Computed values

With r²SCAN+rVV10, we obtain for the reaction O(surface) + 2 HF(g) → 2 F(surface) + H2O(g) on initially bare rutile SnO2(110), after replacing 3.1 O per nm² by 2 F each (1.29 nm² cell) (remark: not checked against measurements; sensitive to the slab's thickness) an integral reaction energy at this coverage, averaged from zero coverage of -2.03 eV and a mean energy change of the reaction on going from 2.3 nm⁻² to this coverage of -1.66 eV.